First-principles data

formula; theory; remark; forward barrier on the proposed reaction coordinate, measured from the reactants adsorbed apart from each other [eV]
the reaction ScCl3* + SiH3* → ScCl2* + SiH3Cl* on Sc/Si-terminated ScSi(010) (axes c < a < b); r2SCAN+rVV10//rev-vdW-DF2; "the same calculation in rev-vdW-DF2 missed its lab check; no saddle was found on the path"; 2.45
step in which adsorbed Ti(CH₃)Cl₃ and adsorbed SiH₃ react to give adsorbed Ti(CH₃)Cl₂ and adsorbed SiH₃Cl on Si/Ti-terminated Ti₅Si₃(0001); optB88-vdW//rev-vdW-DF2; "the same calculation in rev-vdW-DF2 missed its lab check; the program warned about an electronic state; a lower minimum lies just before the saddle; no saddle was found on the path"; 1.11